Computed values

| Formula | Space group | Method | Remark | Mean altermagnetic splitting in HSE06 [eV] |
|---|---|---|---|---|
| CuMnTeI | I212121 | a study of an altermagnet's splitting in HSE06 (with r2SCAN's k-mesh correction) | from a coarse k-mesh | 0.085 |
| RbFeBr3 | Pm-3m | a study of an altermagnet's splitting in HSE06 (with r2SCAN's k-mesh correction) | from a coarse k-mesh | 0.034 |
| CoIBr | I212121 | a study of an altermagnet's splitting in HSE06 (with r2SCAN's k-mesh correction) | from a coarse k-mesh | 0.084 |
| NaMnF4 | P21/c | a test of r2SCAN+U's magnetic order (no splitting calculated) | - | 0.000 |
| K11LiMn4O16 | I-42m | a study of an altermagnet's splitting in HSE06 (with r2SCAN+U's k-mesh correction) | from a coarse k-mesh | 0.006 |
| NaMn2HO2 | Cc | a test of r2SCAN's magnetic order (no splitting calculated) | - | 0.000 |
| Dy2CoCrO6 | P21/c | HSE06 hybrid DFT | from a coarse k-mesh | 0.026 |
| Ni2CrCl6 | Pnnm | a study of an altermagnet's splitting in HSE06 (with r2SCAN+U+rVV10's k-mesh correction) | from a coarse k-mesh | 0.103 |
| Cs2KMoF6 | Fm-3m | a test of r2SCAN's magnetic order (no splitting calculated) | - | 0.000 |
| NiCl2 | Pnnm | a study of an altermagnet's splitting in HSE06 (with r2SCAN+U+rVV10's k-mesh correction) | from a coarse k-mesh | 0.056 |
| KMoF3 | I4/mcm | a test of r2SCAN's magnetic order (no splitting calculated) | - | 0.000 |
| CuBr2 | Pbca | a study of an altermagnet's splitting in HSE06 (with r2SCAN+rVV10's k-mesh correction) | from a coarse k-mesh | 0.042 |